First-principles data

Crystal; Space group; Case; Functional; Remark; Result
gas-phase dissociative electron attachment e⁻ + TeCl(SMe) → TeCl + SMe⁻; -; -; PBE0-D3(BJ)//ωB97X-D3(BJ); not checked against measurements; thermochemical threshold at 0 K 0.56 eV
a-InGaZnO4 at a low density of 5.24 g/cm³; -; "Ga atom (bonded to 4 O; 3.37 Å from the defect) at an O vacancy holding one H (charge -1; as H on metal; the missing O was bonded to 2 In and 2 Zn; nearest metals Zn at 2.1 Å, In at 2.2 Å, In at 2.3 Å, Zn at 2.3 Å and Ga at 3.4 Å)"; DFT (r2SCAN); "not checked against measurements; a learned potential made the glass; it may ionize in a larger cell; metals trap two of the electrons, and in HSE06 such forms are almost never as stable as charge +1; without the cell's charged background, about 0.2 eV higher per unit of positive charge; with the core hole its sign may differ"; "Ga 1s binding energy shift in the initial-state approximation, relative to the Ga mean in the pristine film 0.23 eV; initial-state gallium 1s core-electron binding energy minus that of the same atom without the defect -0.13 eV"
reaction Ir(MeCp)* + O* → Ir* + cyclo[C(CH3)(O)CHCHCHCH]* on Ir(211); -; -; optB88-vdW//rev-vdW-DF2; this method puts whole depositions too far uphill; reaction energy for separately adsorbed reactants and products 0.90 eV
extra H atom at an interstitial site near the amorphous ZrO2/amorphous SiO2 interface; -; 0.8 Å into the amorphous SiO2 from interface 1, bonded to 1 O at charge +1, bonded to 1 Zr at charge -1; TASK; "one site in one model; includes a wider rearrangement of the stack; not converged with the cell's size; its depth differs with its charge; the same calculation in HSE06 missed its lab check"; E(+1/-1) − E_V, with E_V of amorphous ZrO2 3.19 eV
Si (Fd-3m) with C on 1.85% of the Si sites (9.2×10²⁰ cm⁻³); -; periodic array of neutral dopants, at the undoped r2SCAN lattice, no spin-orbit coupling; DFT (r2SCAN); "the same calculation in HSE06 missed its lab check; other states lie between the host-like edges"; calculated change in the gap between the host-like VBM and CBM on doping -0.015 eV
4H-SiC; P63mc, No. 186; silicon-site aluminum (Al_Si), on the hexagonal site of Si, net spin 1 μB at charge 0 and 0 μB at charge -1; HISS; such values missed their lab check; "E_rel (q = 0, from the q = -1 geometry) 0.23 eV; Huang-Rhys parameter for charge state 0, from the relaxed geometry of charge state -1 3.2; effective vibrational energy ħΩ of the charge 0 state along the 0/-1 configuration coordinate 56 meV; E_rel (q = -1, from the q = 0 geometry) 0.54 eV; Huang-Rhys parameter for charge state -1, from the relaxed geometry of charge state 0 6.9; effective vibrational energy ħΩ of the charge -1 state along the 0/-1 configuration coordinate 74 meV"
gas-phase dissociative ionization e⁻ + MoO(NMe2) → MoO⁺ + NMe2 + 2 e⁻; -; -; CCSD(T)//ωB97X-D3(BJ); "not checked against measurements; some of this molecule's thresholds have a large triples correction; a ground state's spin is unsure"; thermochemical threshold at 0 K 11.15 eV
α-cristobalite SiO2(101) with 4.9 single silanols per nm²; -; band of the O-H stretch of weakly hydrogen-bonded OH bonded to Si (3 modes per cell) at the reacting site before the step O-H* + Hf(OMe)4 → O-Hf(OMe)3* + MeOH, 1.6 nm² cell; DFT (PBEsol); -; average length of the bonds undergoing the stretching vibration 0.985 Å
the gas-phase oxidative addition CuCl + SiH4 → CuH(SiH3)Cl; -; -; PW6B95-D3(BJ) on a saddle from the learned potential OrbMol-v2; "not checked against measurements; DFT didn't confirm this saddle"; transition-state electronic energy relative to the separated reactants (triplet path) 316.1 kJ/mol
(110) surface of molybdenum carrying 0.9 I per nm² on the terrace; -; etch step *MoI2 + *I → MoI3(g) (the Mo is an adatom, and takes I from the terrace), 1.12 nm² cell; rev-vdW-DF2//r2SCAN+rVV10; "not checked against measurements; the open-shell product is less sure"; largest cumulative energy rise from any state to a later one on the reaction and desorption pathway 7.49 eV
a-Ga-Zn-O (cation ratio Ga:Zn = 5:1); -; "Ga atom (with a share of the trapped electrons; neighbours O at 1.94, 2.00 and 2.02 Å; nearest metal Zn at 2.40 Å; 3.71 Å from the defect) at interstitial H (charge -1; as a hydroxyl; nearest metals Ga at 2.4 Å, Ga at 2.6 Å, Ga at 2.6 Å, Ga at 2.8 Å and Zn at 2.8 Å)"; HSE06 on r2SCAN geometries; "such values missed their lab check; a learned potential made the glass; it may ionize in a larger cell; metals trap two of the electrons, and in HSE06 such forms are almost never as stable as charge +1; includes a lasting rearrangement of the glass"; "⁷¹Ga quadrupolar coupling constant C_Q 38.8 MHz; quadrupolar asymmetry parameter η_Q 0.25"
gaseous GaF(OH); -; name: fluoro(hydroxo)gallium; ωB97M-V//ωB97X-D3(BJ); not checked against measurements; "vertical ionization energy 9.61 eV; adiabatic ionisation potential (AIP) 8.48 eV; EA_vert 2.00 eV; EA (adiabatic) 2.53 eV; vertical detachment energy of the anion 2.98 eV"